{"compound": "triclinic KBaPb2Hf2TiTaS12", "space_group": "P1, #1", "method": "r²SCAN", "net magnetization [μB per atom]": 0.00}
{"compound": "hexagonal barium palladium germanide (BaPd3Ge2)", "space_group": "P6/mmm, #191", "method": "PBEsol", "net magnetization [μB per atom]": 0.00}
{"compound": "Zn4Be3Ge3O13", "space_group": "P-43n", "method": "r²SCAN", "net magnetization [μB per atom]": 0.00}
{"compound": "rhombohedral lithium copper oxide (LiCuO2)", "space_group": "R-3m, #166", "method": "r2SCAN+U+rVV10", "net magnetization [μB per atom]": 0.00}
{"compound": "HoScHg", "space_group": "Pnma", "method": "r²SCAN", "remark": "4f moments left out", "net magnetization [μB per atom]": 0.00}
{"compound": "monoclinic Ge2AsS2", "space_group": "C2/m, #12", "method": "vdW-DF-cx", "net magnetization [μB per atom]": 0.00}
{"compound": "monoclinic Be2B2O5", "space_group": "P2_1, #4", "method": "r2SCANh", "net magnetization [μB per atom]": 0.00}
{"compound": "monoclinic cesium magnesium mercury telluride (Cs2MgHg2Te4)", "space_group": "C2/c, #15", "method": "r2SCAN+rVV10", "net magnetization [μB per atom]": 0.00}
{"compound": "tetragonal mercury palladium platinum sulfide (HgPdPt2S4)", "space_group": "P4_2/mmc, #131", "method": "r²SCAN", "net magnetization [μB per atom]": 0.00}
{"compound": "monoclinic lanthanum silver gold oxide (La2AgAuO6)", "space_group": "C2/m, #12", "method": "r²SCAN", "net magnetization [μB per atom]": 0.00}
{"compound": "LiAlSi3", "space_group": "Pnma", "method": "r²SCAN", "net magnetization [μB per atom]": 0.00}
{"compound": "monoclinic Na6CaBi2Mg2HgO12", "space_group": "P2, #3", "method": "r²SCAN", "net magnetization [μB per atom]": 0.00}
{"compound": "CoTi2NbS6", "space_group": "R-3", "method": "r²SCAN", "net magnetization [μB per atom]": 0.07}
{"compound": "Zn2HfTiN4", "space_group": "Pmn21", "method": "HSE06", "net magnetization [μB per atom]": 0.00}
{"compound": "orthorhombic Ba2OSe", "space_group": "Pnma, #62", "method": "r2SCAN+rVV10", "net magnetization [μB per atom]": 0.00}
{"compound": "tetragonal titanium cadmium antimonide (TiCd2Sb)", "space_group": "P4/nmm, #129", "method": "r²SCAN", "remark": "the magnetic order is undecided", "net magnetization [μB per atom]": 0.20}